Computed values

compound; space group; theory; remark; energy of mixing from RbCdSbCl6 and RbCdSbBr6 in the P312 structure [meV/atom]
RbCdSbBr2Cl4; C2; LDA; doubtful: it includes the strain energy of another functional's geometry; -1.910